| Compound | Space group | Case | Method | Remark | Result |
|---|---|---|---|---|---|
| Zr3Co8Ni | Cm | neutral Zr monovacancy (next to 12 Co and 4 Zr), cell size N_atoms = 36 | DFT-HSE06 | - | average DOS within approximately ±0.4 eV of the Fermi level 0.417 states/eV per atom; spin polarization P close to the Fermi level 2.58 %; net spin magnetic moment per cell 38.11 μB; maximum local spin moment 2.075 μB |
| lacunar spinel Mo4GaS8 | F-43m | W dopant on a Mo site, dopant: W, 6.25% | DFT-HSE06 | doubtful: the cells may differ in a second way, such as a distortion that only some of them made, so their differences needn't come from the stated change | average DOS within approximately ±0.4 eV of the Fermi level 0.066 states/eV per atom; spin polarization P close to the Fermi level -27.56 % |